DFT results

| compound | space group | functional | result | experimental value |
|---|---|---|---|---|
| Ni2O3 | R-3 | r2SCANh | theoretical least direct gap 2.01 eV; density 6.15 g/cm³ | Ni2O3 (phase not stated): density 4.83 g/cm³ |
| AgIO4 | I-42m | HSE | theoretical least direct gap 2.30 eV | - |
| MnFe2O4 | Imma | HSE | theoretical least direct gap 2.39 eV; density 5.03 g/cm³; energy above competing phases 33 meV/atom | MnFe2O4 (spinel, Fd-3m): density 5 g/cm³ (293 K) |
| Cs2GeS4 | C2/m | HSE | theoretical least direct gap 3.46 eV | - |
| F8HfTi | C2/c | HSE | theoretical least direct gap 6.28 eV | - |
| O2SSc2 | P63/mmc | HSE | theoretical least direct gap 3.76 eV; density 3.80 g/cm³ | - |
| Ba4O10Ru3 | Cmce | HSE | theoretical least direct gap 1.59 eV | - |
| Li2MgP2Sr | P3m1 | HSE | theoretical least direct gap 2.58 eV | - |
| MgO6Pb2Te | R-3 | HSE | theoretical least direct gap 4.34 eV | - |
| Br6CaCdRb2 | Fm-3m | HSE | theoretical least direct gap 4.27 eV | - |
| AuITe | P21/c | HSE | theoretical least direct gap 1.45 eV | optical gap 0.9 eV (approximate value, spectral reflectance) |
| CdCs2I4 | Cmc21 | r2SCAN+rVV10 | theoretical least direct gap 3.50 eV | - |
| Al2Cl7Cu | C2 | HSE | theoretical least direct gap 4.75 eV | - |
| BeLiO4Ta | I-4 | GGA-PBE | theoretical least direct gap 5.24 eV | - |
| Cu3S2Tl | R-3m | HSE | theoretical least direct gap 1.34 eV; density 4.94 g/cm³; energy above competing phases -15 meV/atom | - |
| LiGdW2O8 | P2/c | HSE | theoretical least direct gap 5.14 eV; density 7.73 g/cm³ | - |
| pyrochlore O3TaTl | - | HSE | theoretical least direct gap 1.99 eV | - |
| AlBe2F7 | R-3 | r²SCAN | theoretical least direct gap 9.25 eV | - |
| CsGeCl3 | R3m | r2SCAN+rVV10 | theoretical least direct gap 4.67 eV | - |
| Cs2HfI6 | Fm-3m | HSEsol | theoretical least direct gap 3.02 eV; density 5.15 g/cm³; energy above competing phases -69 meV/atom | - |
| xenotime-type AsO4Sc | - | HSE | theoretical least direct gap 6.09 eV; density 4.42 g/cm³ | - |
| ScAsO4·H2O | C2/c | r2SCAN+rVV10 | theoretical least direct gap 4.86 eV | - |
| KLi2Bi | Fm-3m | HSE | theoretical least direct gap 1.22 eV; density 4.43 g/cm³ | - |
| KMn2Se3 | C2/m | HSE | theoretical least direct gap 2.40 eV | - |